Relaxed structures from a DFT study of Ge on Al's site next to O on N's site in AlN (P63mc)

They can include metastable forms, forms that only their symmetry keeps from distorting, and reference structures, such as a clean host or a free molecule. Many lattices were held, and may come from another functional. Learned potentials proposed many of the starting structures, and made any amorphous part.

A supercell with the defect (35 Al, 1 Ge, 35 N and 1 O atoms), relaxed in r2SCAN:
72
Lattice="-7.7678 -2.6908 -4.9789 7.7678 2.6908 -4.9789 4.6607 -8.0725 4.9789" pbc="T T T"
N -1.567 -0.899 -8.054
N 1.545 -0.899 -8.056
Al -0.012 -1.799 -7.48
N -1.543 -4.486 -5.571
N 1.569 -4.485 -5.588
N 4.686 -4.457 -5.579
N -0.019 -1.79 -5.585
N 3.028 -1.775 -5.559
N 4.615 0.945 -5.552
N -3.102 -1.8 -5.53
Al 1.555 -6.277 -4.983
Al 4.665 -6.27 -4.984
Al -3.1 -3.595 -4.977
Al 0.021 -3.578 -5.009
Al 3.114 -3.573 -4.981
Al -1.559 -0.896 -4.968
Al 1.511 -0.877 -4.964
Al 6.202 1.786 -4.97
Ge 4.716 -0.94 -4.908
N -4.652 -6.274 -3.066
N -1.552 -6.318 -3.13
N 1.553 -6.276 -3.079
N 4.66 -6.269 -3.087
N 7.76 -6.296 -3.062
N 0.041 -3.566 -3.13
N 3.115 -3.571 -3.086
N 6.224 -3.565 -3.117
N -1.564 -0.899 -3.067
N 1.527 -0.888 -3.065
N 7.753 -0.912 -3.114
N -3.068 -3.613 -3.045
N 4.578 -0.851 -2.929
Al -1.47 -4.531 -2.596
Al -3.102 -7.176 -2.501
Al 0.003 -7.175 -2.474
Al 3.11 -7.173 -2.493
Al 6.203 -7.178 -2.48
Al -4.659 -4.48 -2.481
Al 1.57 -4.485 -2.483
Al 4.666 -4.471 -2.51
Al 7.774 -4.487 -2.506
Al -3.111 -1.806 -2.473
Al -0.014 -1.798 -2.498
Al 6.188 -1.779 -2.497
Al 9.325 -1.801 -2.505
Al 3.057 -1.794 -2.442
Al 4.634 0.937 -2.439
O -0.907 -4.854 -0.929
N -1.564 -9.882 -0.583
N 0.047 -7.262 -0.577
N 3.122 -7.185 -0.595
N 6.198 -7.166 -0.583
N 1.655 -4.49 -0.583
N 4.684 -4.481 -0.613
N 7.775 -4.477 -0.611
N 10.881 -4.486 -0.586
N -0.022 -1.832 -0.595
N 3.095 -1.799 -0.55
Al 0.002 -9.012 0.025
Al -1.487 -6.316 -0.034
Al 1.572 -6.293 -0.013
Al 4.655 -6.268 -0.003
Al 7.736 -6.257 0.014
Al 0.076 -3.628 -0.033
Al 3.153 -3.587 0.016
Al 6.229 -3.597 -0.03
Al 1.534 -0.911 0.01
N 1.558 -6.283 1.889
N 4.651 -6.277 1.9
N 7.752 -6.268 1.907
Al 3.104 -7.177 2.493
Al 6.206 -7.17 2.497

A supercell with the defect (35 Al, 1 Ge, 35 N and 1 O atoms), relaxed in HSE06:
72
Lattice="-7.7678 -2.6908 -4.9789 7.7678 2.6908 -4.9789 4.6607 -8.0725 4.9789" pbc="T T T"
N -1.568 -0.899 -8.054
N 1.546 -0.899 -8.054
Al -0.012 -1.799 -7.48
N -1.543 -4.486 -5.572
N 1.57 -4.484 -5.588
N 4.685 -4.457 -5.579
N -0.018 -1.789 -5.585
N 3.037 -1.769 -5.554
N -3.101 -1.801 -5.53
N 4.615 0.934 -5.546
Al 1.555 -6.276 -4.983
Al 4.664 -6.271 -4.984
Al -3.099 -3.595 -4.976
Al 0.022 -3.578 -5.011
Al 3.115 -3.572 -4.981
Al -1.559 -0.896 -4.968
Al 1.512 -0.877 -4.964
Al 6.202 1.784 -4.97
Ge 4.715 -0.94 -4.907
N -4.652 -6.272 -3.065
N -1.553 -6.319 -3.132
N 1.552 -6.275 -3.079
N 4.66 -6.269 -3.087
N 7.761 -6.297 -3.061
N 0.041 -3.565 -3.132
N 3.114 -3.571 -3.085
N 6.223 -3.565 -3.117
N -1.565 -0.899 -3.066
N 1.527 -0.888 -3.065
N 7.753 -0.911 -3.113
N -3.067 -3.614 -3.045
N 4.577 -0.85 -2.94
Al -1.469 -4.531 -2.598
Al -3.102 -7.176 -2.501
Al 0.001 -7.174 -2.473
Al 3.109 -7.172 -2.493
Al 6.202 -7.178 -2.48
Al -4.658 -4.48 -2.479
Al 1.569 -4.484 -2.482
Al 4.665 -4.471 -2.51
Al 7.774 -4.488 -2.507
Al -3.11 -1.807 -2.472
Al -0.014 -1.797 -2.498
Al 6.187 -1.778 -2.499
Al 9.325 -1.801 -2.506
Al 3.056 -1.793 -2.443
Al 4.633 0.937 -2.44
O -0.897 -4.859 -0.936
N -1.565 -9.883 -0.582
N 0.046 -7.263 -0.575
N 3.121 -7.185 -0.594
N 6.198 -7.166 -0.582
N 1.656 -4.488 -0.581
N 4.684 -4.481 -0.613
N 7.776 -4.478 -0.611
N 10.879 -4.487 -0.585
N -0.022 -1.832 -0.595
N 3.095 -1.798 -0.55
Al 0.002 -9.012 0.026
Al -1.488 -6.313 -0.034
Al 1.571 -6.293 -0.013
Al 4.654 -6.268 -0.003
Al 7.737 -6.257 0.014
Al 0.073 -3.629 -0.033
Al 3.153 -3.586 0.017
Al 6.229 -3.598 -0.032
Al 1.534 -0.911 0.01
N 1.558 -6.283 1.889
N 4.651 -6.277 1.901
N 7.751 -6.267 1.908
Al 3.103 -7.177 2.493
Al 6.205 -7.17 2.498

A supercell with the defect (35 Al, 1 Ge, 35 N and 1 O atoms), relaxed in PBEsol:
72
Lattice="-7.7678 -2.6908 -4.9789 7.7678 2.6908 -4.9789 4.6607 -8.0725 4.9789" pbc="T T T"
N -1.567 -0.898 -8.054
N 1.546 -0.899 -8.054
Al -0.012 -1.798 -7.48
N -1.542 -4.487 -5.569
N 1.57 -4.485 -5.588
N 4.684 -4.457 -5.578
N -0.017 -1.788 -5.585
N 3.04 -1.772 -5.557
N -3.101 -1.799 -5.53
N 4.621 0.931 -5.548
Al 1.555 -6.277 -4.982
Al 4.664 -6.27 -4.984
Al -3.1 -3.595 -4.979
Al 0.023 -3.576 -5.012
Al 3.114 -3.573 -4.981
Al -1.558 -0.895 -4.968
Al 1.515 -0.877 -4.964
Al 6.203 1.785 -4.971
Ge 4.733 -0.951 -4.911
N -4.653 -6.273 -3.064
N -1.555 -6.32 -3.132
N 1.551 -6.275 -3.078
N 4.66 -6.269 -3.087
N 7.76 -6.298 -3.06
N 0.041 -3.562 -3.132
N 3.112 -3.572 -3.085
N 6.222 -3.565 -3.114
N -1.565 -0.898 -3.066
N 1.528 -0.887 -3.065
N 7.752 -0.911 -3.111
N -3.07 -3.613 -3.048
N 4.581 -0.853 -2.935
Al -1.474 -4.529 -2.608
Al -3.103 -7.176 -2.5
Al 0 -7.172 -2.471
Al 3.109 -7.172 -2.493
Al 6.202 -7.178 -2.479
Al -4.659 -4.48 -2.48
Al 1.565 -4.484 -2.48
Al 4.664 -4.472 -2.51
Al 7.774 -4.489 -2.508
Al -3.11 -1.807 -2.473
Al -0.014 -1.796 -2.498
Al 6.187 -1.779 -2.495
Al 9.324 -1.801 -2.507
Al 3.057 -1.795 -2.444
Al 4.634 0.938 -2.441
O -0.903 -4.855 -0.939
N -1.565 -9.882 -0.583
N 0.043 -7.261 -0.572
N 3.121 -7.184 -0.594
N 6.199 -7.166 -0.581
N 1.654 -4.487 -0.579
N 4.684 -4.482 -0.614
N 7.778 -4.48 -0.612
N 10.879 -4.487 -0.584
N -0.022 -1.83 -0.594
N 3.095 -1.798 -0.55
Al 0.001 -9.013 0.027
Al -1.493 -6.313 -0.031
Al 1.569 -6.292 -0.014
Al 4.654 -6.268 -0.002
Al 7.739 -6.26 0.014
Al 0.071 -3.624 -0.03
Al 3.155 -3.586 0.018
Al 6.23 -3.6 -0.033
Al 1.534 -0.91 0.009
N 1.557 -6.283 1.889
N 4.651 -6.277 1.901
N 7.752 -6.266 1.908
Al 3.103 -7.177 2.493
Al 6.206 -7.169 2.497

A supercell with the defect (35 Al, 1 Ge, 35 N and 1 O atoms), relaxed in RPBE:
72
Lattice="-7.7678 -2.6908 -4.9789 7.7678 2.6908 -4.9789 4.6607 -8.0725 4.9789" pbc="T T T"
N -1.567 -0.898 -8.054
N 1.546 -0.899 -8.055
Al -0.012 -1.797 -7.48
N -1.54 -4.487 -5.567
N 1.57 -4.487 -5.589
N 4.684 -4.457 -5.578
N -0.018 -1.788 -5.585
N 3.035 -1.776 -5.56
N 4.622 0.936 -5.551
N -3.101 -1.798 -5.527
Al 1.555 -6.277 -4.982
Al 4.664 -6.27 -4.984
Al -3.1 -3.595 -4.98
Al 0.024 -3.576 -5.013
Al 3.113 -3.574 -4.982
Al -1.558 -0.894 -4.968
Al 1.515 -0.877 -4.964
Al 6.203 1.787 -4.971
Ge 4.739 -0.956 -4.909
N -4.653 -6.273 -3.064
N -1.555 -6.322 -3.134
N 1.551 -6.275 -3.078
N 4.66 -6.269 -3.087
N 7.76 -6.298 -3.059
N 0.043 -3.561 -3.134
N 3.112 -3.572 -3.085
N 6.223 -3.565 -3.113
N -1.565 -0.898 -3.066
N 1.529 -0.887 -3.065
N 7.752 -0.91 -3.11
N -3.07 -3.613 -3.048
N 4.582 -0.853 -2.922
Al -1.474 -4.529 -2.615
Al -3.103 -7.176 -2.501
Al -0.001 -7.172 -2.471
Al 3.109 -7.171 -2.494
Al 6.201 -7.178 -2.479
Al -4.659 -4.48 -2.482
Al 1.566 -4.483 -2.481
Al 4.664 -4.472 -2.511
Al 7.774 -4.489 -2.508
Al -3.11 -1.807 -2.474
Al -0.014 -1.795 -2.498
Al 6.188 -1.779 -2.493
Al 9.325 -1.801 -2.507
Al 3.056 -1.796 -2.442
Al 4.635 0.939 -2.439
O -0.908 -4.851 -0.94
N -1.565 -9.882 -0.583
N 0.043 -7.261 -0.572
N 3.121 -7.184 -0.595
N 6.199 -7.167 -0.581
N 1.654 -4.487 -0.579
N 4.684 -4.482 -0.614
N 7.779 -4.48 -0.612
N 10.88 -4.486 -0.584
N -0.023 -1.83 -0.594
N 3.094 -1.799 -0.548
Al 0 -9.014 0.027
Al -1.495 -6.313 -0.029
Al 1.569 -6.292 -0.014
Al 4.654 -6.268 -0.003
Al 7.74 -6.26 0.013
Al 0.072 -3.622 -0.029
Al 3.155 -3.586 0.018
Al 6.231 -3.601 -0.034
Al 1.533 -0.91 0.009
N 1.557 -6.283 1.889
N 4.65 -6.278 1.901
N 7.753 -6.267 1.908
Al 3.103 -7.177 2.493
Al 6.206 -7.169 2.496
